Ga2Al2P3Sb (Cm) by DFT-r2SCAN -> volume 22.4 Å³/atom
CuCd2 (Fm-3m) by DFT (LDA) -> volume 18.8 Å³/atom